According to r²SCAN, a neutral Mo vacancy (next to 5 Ge and 5 Si) in Mo$_{3}$Ge$_{4}$Si$_{2}$ (C2/m) (27-atom supercell, elemental reference states) has a defect formation energy of 3.2 eV.
At the PBEsol+U level, ZnGeSn$_{2}$O$_{6}$ (R3) shows a theoretical widest gap near the Fermi level of 1.078 eV and a theoretical gap between filled and empty levels of 1.078 eV.